First-principles data

Crystal, Symmetry, Method, Remark, Result
orthorhombic YPdGe, Pmmn, r2SCAN, -, cell volume per atom 19.4 Å³/atom
triclinic Ga2NbO5, P-1, r2SCAN, -, formation energy -2.33 eV/atom
Mn2VGa, Fm-3m, r2SCAN, -, B0 103 GPa
Ag5S3, P1, r2SCAN+rVV10, -, cell volume per atom 19.4 Å³/atom
rhombohedral Li2Y2Sn2Mo9O24, R3m, r2SCAN+rVV10, -, formation energy -2.35 eV/atom
orthorhombic ScZrMnB6, Pbam, r2SCAN, -, modulus of rigidity 222 GPa; E 508 GPa
Mg4Mn3Ga3, Cmmm, r2SCAN, -, maximum atomic magnetic moment μ_max 3.58 Bohr magnetons; spontaneous magnetization 0.00 T; absolute spin polarisation at the Fermi level 0.00 %; ferromagnetic stabilization energy relative to the lowest competing magnetic order -42 meV per magnetic atom
orthorhombic MnHf2TaN5, Cmcm, r2SCAN, -, calculated density 10.13 g/cm^3; E_compound − E_competing phases 125 meV/atom; energy of cohesion 6.65 eV/atom; D(EF) 0.29 per eV per atom
monoclinic YCo3Ti2N4, C2/m, r2SCAN, the magnetic order is undecided, total magnetic moment per atom 0.47 μB/atom
orthorhombic Sr3YScAs4, Pnma, r2SCAN, -, formation energy -1.47 eV/atom
orthorhombic GaSn2Sb, Pmn21, r2SCAN+rVV10, -, calculated density 5.63 g/cm^3; energy of cohesion 3.27 eV/atom; D(EF) 0.01 per eV per atom
monoclinic Bi3Sb5Te2Se7S3, P21/m, r2SCAN+rVV10, -, cell volume per atom 29.7 Å³/atom